{"compound": "Cu", "space_group": "#225", "system": "Pb solute atom at the (100) surface, substitutional Pb on a step-edge Cu site of unreconstructed vicinal (9 -1 1), 11.4 Å wide terraces, one Pb every 7.6 Å along the [011] step direction", "method": "PBEsol", "remark": "converged only to about 0.04 eV", "work-function shift Δφ with respect to the clean surface [eV]": -0.09}